Calculated properties

Task: estimate the r²SCAN+U+rVV10 result for Co3TeO8 [C2/m].
Answer: G 56.6 GPa, Young modulus 139 GPa, Poisson's ratio (μ) 0.22, density 5.67 g/cm^3, bulk modulus B 46.9 GPa and Ranganathan–Ostoja-Starzewski anisotropy index 12

Q: What does r²SCAN give for Mg2In3Sn [Fmmm]?
A: The energy above the convex hull is 54 meV per atom.

Task: estimate the r²SCAN result for CaMgAuIn [Cmc21].
Answer: electric field gradient Vzz at Au 21.3 ×10²¹ V/m², electric field gradient asymmetry η at the gold nucleus 0.02, Au quadrupolar coupling magnitude 281 MHz and highest-frequency Au NQR line 141 MHz

Task: estimate the r²SCAN+SOC result for TaCo3Ga2 [P-3m1].
Answer: magnetocrystalline anisotropy constant -0.22 MJ/m³ and E_MCA -0.034 meV per magnetic atom